{"formula": "ZnCd5Se6", "sg": "P31m", "xc": "Stillinger-Weber (force field)", "E_mix (ref. CdSe and ZnSe, both P63mc) [meV per atom]": 5.643}